First-principles data

compound	symmetry	case	functional	bulk modulus [GPa]
monoclinic AlMg2	P21/m, No. 11	-	r²SCAN	49
tetragonal InMg4Se5	I4/mmm, No. 139	-	PET-OMAD-S (machine-learned potential)	59
trigonal Al3Ca3NbO14Si2	P321, No. 150	-	PBEsol	109
tetragonal PdPtRhW	P4mm, No. 99	-	PET-OMat-S (machine-learned potential)	219
hexagonal NZr3	P6322, No. 182	same cell size and shape as Zr3O	r²SCAN	151
orthorhombic AlAs2In2P	Imm2, No. 44	-	PET-OMat-S (machine-learned potential)	57
cubic CoFeTaTi	F-43m, No. 216	-	LDA	227
1T-CCl2Sc2	-	-	rev-vdW-DF2	49
trigonal Br2ClK3	P-3m1, No. 164	-	PBEsol	16
cubic MoTi	Fd-3m, No. 227	-	PBEsol	189
MgNbNi2	Fm-3m	-	r²SCAN	159
LaInSeTe	R3m	-	PET-OMat-S (machine-learned potential)	25